When the O vacancy in sillenite-type bismuth silicon oxide (Wyckoff 8c, x = 0.41, y = 0.41, z = 0.41) is calculated with r2SCAN with HSE06 band edges, the number of unpaired electrons in the +2 charge state is 0.00, the number of unpaired electrons in the +1 charge state is 1 and the number of unpaired electrons in the 0 charge state is 0.00.

We ran r2SCAN+rVV10 with HSE06 band edges on a Cl dopant on an O site in triclinic Li2C6H4O8S2·2H2O in P-1, triclinic (2i site at (0.11, 0.86, 0.65)) and found that its number of unpaired electrons in the +1 charge state is 0.00, its number of unpaired electrons in the 0 charge state is 1 and its number of unpaired electrons in the -1 charge state is 0.00.